When the (11-20) surface of CdZn4Se2Te3 (space group R3m) (4.2 Å film) is calculated with DFT (PBEsol), the electron affinity is 3.23 eV.

We ran r2SCAN+rVV10 on the (110) surface of ZrRhAs (space group F$\bar{4}$3m, #216) (4.3 Å film) and found that its electron affinity is 3.56 eV.

When the (010) surface of Ga$_2$AlBAs$_4$ (space group Cm, #8) (9.6 Å film) is calculated with DFT (PBEsol), the electron affinity is 4.46 eV.

We ran vdW-DF3-opt1 on the (10$\bar{1}$0) surface of SnGe (space group P6$_3$mc, #186) (15.0 Å film, hydrogen-capped) and found that its electron affinity is 4.48 eV.

When a 2D sheet of ZrSn$_2$S$_2$Se$_4$ is calculated with MS2 (remark: doubtful), the electron affinity is 5.55 eV.

We ran DFT (PBEsol) on the (001) surface of nickel tantalate (space group P4$_2$/mnm, #136) (4.5 Å film) and found that its electron affinity is 7.88 eV.

When the (11$\bar{2}$0) surface of RbNaPb$_2$As$_2$ (space group P3m1, #156) (10.7 Å film) is calculated with AM05, the electron affinity is 2.67 eV.

When the (010) surface of Fr$_4$RbBr$_5$ (space group Immm, #71) (10.9 Å film) is calculated with DFT (r2SCAN), the electron affinity is 1.31 eV.

We ran HISS on the (010) surface of K$_2$Cd$_3$SnP$_4$ (space group Cm, #8) (4.3 Å film) and found that its electron affinity is 2.13 eV.

When the (11$\bar{2}$0) surface of LiMgH$_3$ (space group R$\bar{3}$, #148) (5.0 Å film) is calculated with vdW-DF-cx, the electron affinity is 1.84 eV.

We ran OFR2 on the (101) surface of NaTlO$_2$ (space group I4$_1$/amd, #141) (12.8 Å film) and found that its electron affinity is 3.45 eV.

We ran DFT (r2SCAN) on the (100) surface of CuAsO$_4$ (space group I4$_1$md, #109) (9.5 Å film) and found that its electron affinity is 7.59 eV.

When the (010) surface of Al5As3Sb2 (space group Imm2) (10.4 Å film) is calculated with DFT (PBEsol), the electron affinity is 4.62 eV.

When the (110) surface of strontium zirconium oxide (space group C2/c, #15) (11.1 Å film) is calculated with optB88-vdW, the electron affinity is 2.27 eV.

When the (001) surface of BaCdO2 (space group Pnma) (17.9 Å film) is calculated with DFT (PBEsol), the electron affinity is 4.14 eV.

We ran r2SCAN+D3(BJ) on a 2D sheet of WSSe (space group Pm, #6) (2 layers) (remark: doubtful) and found that its electron affinity is 3.89 eV.

We ran DFT (r2SCAN) on the (010) surface of SiGe (space group Pnnm, #58) (11.8 Å film, hydrogen-capped) and found that its electron affinity is 3.37 eV.

We ran HISS on the (100) surface of Cs$_2$YbCl$_4$ (space group I4/mmm, #139) (5.3 Å film) and found that its electron affinity is 1.07 eV.

When the (010) surface of SrYAgSTe$_2$ (space group Cmcm, #63) (7.1 Å film) is calculated with DFT (r2SCAN), the electron affinity is 2.45 eV.

We ran DFT (r2SCAN) on the (11$\bar{2}$0) surface of RbGaPH (space group P3m1, #156) (5.9 Å film) and found that its electron affinity is 2.11 eV.

We ran sX-LDA on the (001) surface of Ruddlesden–Popper dipotassium nickel tetrafluoride (13.0 Å film) (remark: not the ground state) and found that its electron affinity is 0.72 eV.

We ran SCAN on the (110) surface of Al$_2$SSe$_2$ (space group Imm2, #44) (10.8 Å film) and found that its electron affinity is 3.90 eV.

We ran rVV10 on a 2D sheet of ScSb$_3$Se$_4$Te$_2$ (space group Pm, #6) (2 layers) (remark: doubtful) and found that its electron affinity is 3.99 eV.

We ran DFT (r2SCAN) on the (10$\bar{1}$0) surface of Cd$_2$ZnSe$_3$ (space group P31m, #157) (12.6 Å film) and found that its electron affinity is 4.17 eV.

When the (010) surface of In$_3$Ga$_2$As$_3$Sb$_2$ (space group Imm2, #44) (8.7 Å film) is calculated with DFT (PBEsol), the electron affinity is 4.16 eV.

We ran HISS on the (100) surface of Rb$_2$NiBr$_5$ (space group I4mm, #107) (14.9 Å film) and found that its electron affinity is 6.20 eV.

We ran hybrid DFT (HSE06) on the (010) surface of Mg$_3$SeTe$_2$ (space group Cc, #9) (20.0 Å film) and found that its electron affinity is 3.08 eV.

We ran DFT (r2SCAN) on the (100) surface of Li$_2$AcBS$_4$ (space group I$\bar{4}$2m, #121) (9.5 Å film) and found that its electron affinity is 3.85 eV.

When the (001) surface of CsBeF$_3$ (space group P2$_1$2$_1$2$_1$, #19) (6.5 Å film) is calculated with DFT (PBEsol), the electron affinity is 0.74 eV.

We ran mBEEF on a (100) slab of YInGaN$_3$ (about 11 Å thick (on the ordered crystal's own axes), with Sb for the outermost N) and found that its electron affinity is 4.13 eV.

We ran BLYP on the (110) surface of MgZn$_2$Te$_3$ (space group Cmc2$_1$, #36) (12.8 Å film) and found that its electron affinity is 3.03 eV.

When the (010) surface of Rb2HOCl (space group P21/m) (4.4 Å film) is calculated with DFT (r2SCAN), the electron affinity is 0.93 eV.